## Ti4Fe2As3 [Amm2]
DFT-r2SCAN results
compression modulus: 149 GPa

## TaNbN [P4/nmm]
DFT-r2SCAN results
compression modulus: 269 GPa

## CeCu4Ga4Al4 [I4/mmm]
DFT-r2SCAN results
compression modulus: 105 GPa

## YSbSe3 [R3m]
DFT-r2SCAN results
compression modulus: 26 GPa

## Sc3ZnTl2 [P4/mmm]
DFT-r2SCAN results
compression modulus: 75 GPa

## Hf6C5 [C2/m]
DFT-r2SCAN results
compression modulus: 209 GPa

## Mn2CoB2 [Cmmm]
DFT-r2SCAN results
compression modulus: 220 GPa

## PrGeSi [Imma]
DFT-r2SCAN results
compression modulus: 76 GPa

## Os3Te8 [R-3]
r2SCAN+rVV10 results
compression modulus: 81 GPa

## La3CoZn [C2/m]
DFT-r2SCAN results
compression modulus: 39 GPa

## Pr2Zn7Al [P-4m2]
DFT-PBEsol results
compression modulus: 83 GPa

## double perovskite La2MgMnO6
r2SCAN+U results
compression modulus: 157 GPa